{"formula": "thallium hexafluoroaluminate (Tl₃AlF₆)", "sg": "#139", "xc": "DD-r2SCANH with spin-orbit coupling", "computed band gap [eV]": 5.10}
{"formula": "Co₉Ni₇H₄", "sg": "#160", "xc": "r2SCAN", "net magnetization [μ_B/atom]": 0.96}
{"formula": "TiBe₂Ga", "sg": "#225", "xc": "r2SCAN", "shear modulus [GPa]": 58, "Young's modulus [GPa]": 148}
{"formula": "Cs₂Tl₃Mg₂F₉", "sg": "#139", "xc": "HSE06", "computed band gap [eV]": 4.94}
{"formula": "Ba₂AuO₂Cl", "sg": "#166", "xc": "r2SCAN+rVV10", "ρ_calc [g/cm^3]": 5.85, "energy relative to the most stable decomposition products [meV atom⁻¹]": 11, "cohesion energy [eV/atom]": 4.86}
{"formula": "BeAl2O4", "sg": "P-3m1", "xc": "r2SCAN", "net magnetization [μ_B/atom]": 0.00}
{"formula": "BaSr₂UO₆", "sg": "#7", "xc": "HSE06", "computed band gap [eV]": 4.17}
{"formula": "La₂Sb₂AsTe", "sg": "#129", "xc": "r2SCAN+rVV10", "ρ_calc [g/cm^3]": 6.82, "energy relative to the most stable decomposition products [meV atom⁻¹]": 108, "cohesion energy [eV/atom]": 4.52, "density of states at the Fermi level [per eV per atom]": 0.64}